Calculations on gaseous GaMe3(thf)⁺ (doublet, cation of: trimethyl(tetrahydrofuran)gallium) with ωB97X-D3(BJ) yield a θ_max(C–Ga–O) of 105 deg. Calculations on a surface O atom (bonded to 3 La, and to Si of the adsorbate; 0.6 Å above the adsorbate-free surface's top heavy atom) beside intact adsorbed SiMe2(NMe2)2 on bare (0001)-oriented slab of hexagonal La₂O₃ (coverage = 0.83/nm2) with r²SCAN ΔSCF on r²SCAN+rVV10 geometries (remark: its lab check passed, but had no case like this; the substrate's O line converged slowly) yield an O 1s BE shift from the substrate line (initial-state part only) of 0.68 eV. Calculations on the Ti-O pair (TiSi–OC) in 4H-silicon carbide (P6₃mc) (4H host, defect with charge -1 and Cs point-group symmetry) with PBEsol at r²SCAN's lattice yield an interatomic distance d_O–Si from the defect O, averaged over 2 adjacent Si atoms of 1.699 Å. With r²SCAN, we obtain for the 21 O atoms (those within 4 Å of the defect) at an O vacancy with one H 3.8 Å away (charge -1; as H on metal; the missing O was bonded to 3 Ga; the metals nearest to the vacant site are Ga at 1.4 Å, In at 2.1 Å, Zn at 2.4 Å, Ga at 3.3 Å and Ga at 3.4 Å) in amorphous In-Ga-Zn oxide (In:Ga:Zn = 1:3:2) (remark: not checked against measurements; a learned potential made the glass; metals trap two of the electrons, and in HSE06 such forms are almost never as stable as charge +1; without the cell's charged background, about 0.2 eV higher per unit of positive charge) an average defect-induced change in the initial-state O 1s binding energy of the same atoms of -0.22 eV.